Computed values

the reaction Ru(C6H6)(chd)* → Ru(cyclo[CCHCHCHCHCH])(chd)* + H* on Ru(0001) precovered with 7.5 NH per nm², 1.59 nm² cell, chd: 1,3-cyclohexadiene by optB88-vdW//rev-vdW-DF2 (remark: the same calculation in rev-vdW-DF2 missed its lab check on clean surfaces' barriers; it binds differently on the clean surface) → transition-state energy relative to that on the clean surface, both referenced to the gas phase 0.95 eV